| Compound | Symmetry | System | Functional | Remark | Result | experimental value |
|---|---|---|---|---|---|---|
| Al3SbAs2 | Cm | - | PET-MAD-S 1.6 (machine-learned potential) | - | volume per atom 25.0 Å³ per atom | - |
| Hf2NbCN2 | P3m1, no. 156 | neutral V_Nb, 24-atom cell, from the pure elements | optB88-vdW | doubtful: it includes the strain energy of another functional's geometry | formation energy 2.71 eV | - |
| Bi2Te3 | R-3m, no. 166 | two-dimensional structure, 2 layers | DFT (LDA) | - | conduction band minimum below the vacuum level 4.69 eV | Bi2Te3 (R-3m): electron affinity = 5.2 eV |
| Ga5AlN6 | Cm, no. 8 | neutral V_Ga (site 2 of 5), 36-atom cell, from the pure elements | MACE-MPA-0 (machine-learned potential) | - | formation energy 6.11 eV | - |
| TiNbSi4 | Amm2 | neutral Nb-on-Si antisite (site 4 of 4), 30-atom cell, from the pure elements | DFT (PBEsol) | - | formation energy 1.50 eV | - |
| HfSnS2Se2 | Pm | sheet, 1 layer | DFT (r2SCAN) | doubtful | work function φ 6.12 eV | - |
| BiSb3O4Br4 | I4mm | - | PBE+D3(BJ) | - | orientationally averaged effective hole mass (harmonic average) 0.897 m₀; highest Γ-point phonon frequency of the simulation cell 489.8 cm^-1; ΔE_mix vs. P4/nmm BiOBr and P4/nmm SbOBr -6.445 meV per atom | - |
| FeCo2Ni5 | Pm, no. 6 | - | vdW-DF-cx | - | calculated E_gap 0.00 eV | - |
| Cu2GaAlO4 | P-3m1, no. 164 | neutral V_Ga, 32-atom cell | DFT (PBEsol) | - | net spin magnetization integrated over the cell 3 μB; largest on-site spin moment 0.237 μB | - |
| D022 VAl3 | I4/mmm, no. 139 | Ta_V, 20% Ta | DFT (r2SCAN) | - | cell parameter a 3.764 Å; c 8.303 Å; mean dopant–neighbour distance over the 12 closest atoms 2.780 Å; change in average atomic volume 1.819 % | - |
| AlBN2 | P3m1, no. 156 | (11-20) face, 4.3 Å film | hybrid DFT (HSE06) | - | calculated smallest direct gap 3.183 eV | - |
| lonsdaleite (C) | - | (0001) face, 12.5 Å film, hydrogen-capped | DFT (PBEsol) | - | distance between the slab's top and bottom atomic planes, not counting H 10.89 Å; minimum pair distance r_min (H atoms omitted) 1.525 Å | - |
| ordered Mg0.5Zn0.5O | Cm, no. 8 | (010) face, 4.9 Å film | DFT (PBEsol) | - | ionization energy 5.65 eV | - |
| Cu3Au-type HfRh3 | - | (111) face, 6.7 Å film | DFT (PBEsol) | - | γ_surf 2.49 J m-2 | - |
| Sb2S3 | R-3m, no. 166 | - | HSE06@PBE | - | calculated smallest direct gap 0.562 eV | Sb2S3 (Pnma): smallest direct gap = 1.72 eV (single crystal, direct, optical absorption) |
| MgGe2ZnO4 | Cmmm, no. 65 | - | RPBE | doubtful: it includes the strain energy of another functional's geometry | enthalpy of formation -1.08 eV per atom | - |